Calculated properties

| Crystal | Symmetry | Method | Result |
|---|---|---|---|
| MoICl3 | Cc | r²SCAN+U+rVV10 | Mo-site V_zz -3.50 ×10²¹ V/m²; asymmetry parameter η of the Mo EFG tensor 0.68; magnitude of C_Q(Mo) 1.86 MHz; Mo NQR frequency ν_NQR (highest line) 0.519 MHz; I-site V_zz -16.7 ×10²¹ V/m²; asymmetry parameter η of the I EFG tensor 0.90 |
| NiGa(BO3)2 | P-1 | HSE06 hybrid DFT | theoretical E_g 2.06 eV |
| Pt3Cd2Ga | R-3m | r2SCAN meta-GGA | Cd-site V_zz -5.38 ×10²¹ V/m²; asymmetry parameter η of the Cd EFG tensor 0.00; Ga-site V_zz -12.5 ×10²¹ V/m²; asymmetry parameter η of the Ga EFG tensor 0.00; magnitude of C_Q(Ga) 51.8 MHz; Ga NQR frequency ν_NQR (highest line) 25.9 MHz |
| BaNi2Ir | R-3m | r2SCAN meta-GGA | ⟨q_Bader⟩(Ba) 1.26 e; ⟨q_Bader⟩(Ni) -0.17 e; ⟨q_Bader⟩(Ir) -0.92 e |
| Pt3CrTe8 | C2/m | r²SCAN+rVV10 | theoretical E_g 0.00 eV |
| Na2Hf(OH)6 | R-3 | r²SCAN+rVV10 | m_e* in the ab plane 0.48 m_0; electron m* (∥ c) 0.53 m_0 |
| Sc3AgC | R-3c | r2SCAN meta-GGA | dip position in the reflection spectrum 740 nm; reflectance R(λ_dip) 36 % |
| BaFe2P2 | I4/mmm | r2SCAN meta-GGA | optical dielectric constant (real part, 633 nm) 8.5; imaginary part of the dielectric constant at a wavelength of 633 nm 18 |
| Sr2MgAu4Ge3 | P-4m2 | r2SCAN meta-GGA | heat of formation -0.58 eV atom⁻¹ |
| AgIn4SbSe8 | R3m | r²SCAN+rVV10 | L* (CIELAB colour) 65; CIELAB a* (+ red, − green) 1; b* 1; CIE 1976 a,b chroma 1 |
| Nb6RhSb | Pm-3 | r2SCAN meta-GGA | theoretical E_g 0.00 eV |
| La2NiPt | Amm2 | r2SCAN meta-GGA | bare plasma frequency ω_pl 4.92 eV; RMS Fermi velocity 5.45 ×10⁵ m/s; λ × ρ_0 11.5 ×10⁻¹⁶ Ω m²; minimum plasma frequency 3.99 eV; largest intraband plasma frequency 5.66 eV; figure of merit ρλ along the optimal transport axis 8.77 ×10⁻¹⁶ Ω m² |
| ordered RbSr0.5Ca0.5Br3 | P21/c | r²SCAN+rVV10 | atomic volume 35.8 Å³/atom |
| Zr2Ir5Al | Pbam | r2SCAN meta-GGA | optical dielectric constant (real part, 633 nm) 14; imaginary part of the dielectric constant at a wavelength of 633 nm 21 |
| Ba2CuHfS5 | Cmc21 | r²SCAN+rVV10 | magnitude of C_Q(Hf) 1149 MHz; Hf NQR frequency ν_NQR (highest line) 237 MHz |
| La3Rh3Sn | Cmcm | r2SCAN meta-GGA | average imaginary part of the interband relative permittivity (800–2500 nm) 32 |
| Pa2ZnAl3 | P63/mmc | r2SCAN meta-GGA | Pa spin moment magnitude (with SOC) 0.39 Bohr magnetons; total spin magnetization with SOC 1.11 μB per formula unit |
| Rb3Ba2NpTe6 | C2/m | r²SCAN+rVV10 shifted to the HSE06 gap | theoretical excess of the optical onset over the energy gap 0.10 eV; photon energy hν at the 10 per micron onset of direct absorption 1.02 eV; α_dir(589 nm) 18 per μm; ideal solar cell efficiency for a 0.5 μm thick absorber with direct absorption only 17.0 % |
| ZnCoP2O7 | P-1 | r²SCAN+U shifted to the HSE06 gap | RI at 589 nm (8° from the c axis) 1.71; refractive index at 589 nm for light polarized at 27° to a 1.74; refractive index for 589 nm light polarised at an angle of 38° to the b-axis 1.75 |
| Ta2PtSe6 | C2/m | r²SCAN+rVV10 | shear modulus 21.3 GPa; Young's modulus E 54.8 GPa; Poisson's coefficient ν 0.29; crystal density 8.53 g/cm³; modulus of hydrostatic compression 33.2 GPa; universal anisotropy index A^U 4.7 |
| Ba3In2Ga2Ge4 | P-3m1 | r2SCAN meta-GGA | optical dielectric constant (real part, 633 nm) 8.1; imaginary part of the dielectric constant at a wavelength of 633 nm 15 |
| NaBaAs2 | Pnma | r²SCAN+rVV10 | magnitude of C_Q(Ba) 37.1 MHz; Ba NQR frequency ν_NQR (highest line) 20.4 MHz |
| La8Ir4Au | R-3m | r2SCAN meta-GGA | interband contribution to ε_2 at 3 eV 10; interband contribution to ε_2 at 5 eV 7.1 |
| RhCu5 | Cmmm | r2SCAN meta-GGA | 4d-projected electron count per Rh site in the occupied bands 8.7; Rh 4d-band center vs. E_F (occupied states) -2.18 eV; 3d-projected electron count per Cu site in the occupied bands 9.8; Cu 3d-band center vs. E_F (occupied states) -2.76 eV |
| C7H10N2O5 | P21 | r²SCAN+rVV10 | ⟨q_Bader⟩(C) 0.60 e; ⟨q_Bader⟩(H) 0.34 e; ⟨q_Bader⟩(O) -1.17 e; ⟨q_Bader⟩(N) -0.88 e |
| MgCuIn2 | P4mm | r2SCAN meta-GGA | width of the photon-energy range with hyperbolic dispersion 0.00 eV; average imaginary part of the interband relative permittivity (800–2500 nm) 54 |
| VMnFe4 | P2/c | r2SCAN meta-GGA | ⟨q_Bader⟩(V) 0.74 e; ⟨q_Bader⟩(Mn) 0.26 e; ⟨q_Bader⟩(Fe) -0.25 e |
| CsTmCdTe3 | Cmcm | r²SCAN+rVV10 | 5p-projected electron count per Cs site in the occupied bands 6.0; centroid of the occupied Cs 5p PDOS (E_VBM = 0) -8.61 eV; 5d-projected electron count per Tm site in the occupied bands 1.9; 4d-projected electron count per Cd site in the occupied bands 10; centroid of the occupied Cd 4d PDOS (E_VBM = 0) -8.59 eV; 5s-projected electron count per Te site in the occupied bands 1.8 |
| Ca3TcO6 | R-3 | r2SCAN meta-GGA | 4d-projected electron count per Tc site in the occupied bands 4.3; centroid of the occupied Tc 4d PDOS (E_VBM = 0) -5.55 eV; 2p-projected electron count per O site in the occupied bands 5.1; centroid of the occupied O 2p PDOS (E_VBM = 0) -3.38 eV |
| La2Co3As4 | P-4m2 | r2SCAN meta-GGA | Fermi-level density of states 0.41 per eV per atom |
| Ni2PtSn4 | R-3m | r2SCAN meta-GGA | 11 component of the elastic stiffness tensor in Voigt notation 176 GPa; 12 component of the elastic stiffness tensor in Voigt notation 96.8 GPa; 13 component of the elastic stiffness tensor in Voigt notation 73.0 GPa; 33 component of the elastic stiffness tensor in Voigt notation 208 GPa; 44 component of the elastic stiffness tensor in Voigt notation 62.4 GPa; 14 component of the elastic stiffness tensor in Voigt notation -7.0 GPa |
| V2P3O10 | P21/m | HSE06 hybrid DFT | theoretical E_g 1.63 eV |